| Compound | Case | Method | Remark | in-plane IR intensity per cell (x + y) [km/mol] |
|---|---|---|---|---|
| (101) surface of α-cristobalite SiO2 with 4.9 Q³ silanols/nm² | band of the Si-O stretch of OH bonded to Ga and Si (one mode per cell) at the reacting site after the step O-H* + GaMe3 → O-GaMe2* + CH4, 1.6 nm² per periodic cell | GGA-PBEsol | not checked against measurements; the product may have lower forms; rough, from few k-points | 200 |